Computed values

Calculations on the tantalum–strontium complex (Ta(Hf)–Sr(Hf)) in ordered Hf0.5Zr0.5O2 in Pc (polar orthorhombic phase, Hf and Zr in alternate (001) planes, charge -2, spin 1/2, about C1 symmetry, nucleus: Ta with 7 O at 2.02 to 2.33 Å, part of the defect and with the most spin) with DD-PBE0 on HSE06 geometries (remark: transition-metal guests' couplings missed their lab check; much of the isotropic part may be the PAW potential's error; the PAW potential made test molecules' isotropic parts too large; the orbital term is left out, and may be large; the isotropic part lacks core polarization) yield an A_iso(¹⁸¹Ta) of -523 MHz.
Calculations on the zirconium–tantalum complex (Zr(Hf)–Ta(Hf)) in baddeleyite-type HfO2 (charge -1, spin 1, about C1 symmetry, nucleus: Ta with 7 O at 2.10 to 2.26 Å, part of the defect and with the most spin) with DD-PBE0 on HSE06 geometries (remark: transition-metal guests' couplings missed their lab check; much of the isotropic part may be the PAW potential's error; the PAW potential made test molecules' isotropic parts too large; the orbital term is left out, and may be large; the isotropic part lacks core polarization) yield an A_iso(¹⁸¹Ta) of -483 MHz.